Computed values

GGA-PBE predicts that chalcopyrite copper gallium ditelluride has a lattice constant a of 6.093 Å, a lattice constant c of 12.16 Å, a density of 5.715 g/cm³, a mean distance to the nearest neighbour of 2.615 Å and a shortest distance between two atoms of 2.592 Å. Experimentally, it has a = 6.013, c = 11.92 Å (chalcopyrite) and a density of 5.99 g/cm³ (chalcopyrite).
GGA-PBE predicts that Hf2S [Cmcm] (under -0.75% of biaxial strain in the (11-20) plane) has a lattice constant a of 3.406 Å, a lattice constant b of 5.814 Å and a lattice constant c of 11.70 Å.
r²SCAN gives Hf_Y (site 1 of 3) in rhombohedral Sc4Y3N7 [R3m, No. 160] (x_Hf = 16.7%) a lattice constant a of 3.282 Å, a lattice constant c of 56.39 Å, a mean distance from the doped site to its 6 nearest neighbours of 2.259 Å and a change in volume per atom of -1.902 %.
GGA-PBE predicts that S substituting for N (site 2 of 2) in δ-MoN [P63mc] (1 in 16) has a lattice constant a of 5.791 Å, a lattice constant c of 5.721 Å, a mean distance from the doped site to its 6 nearest neighbours of 2.369 Å and a change in volume per atom of 2.760 %.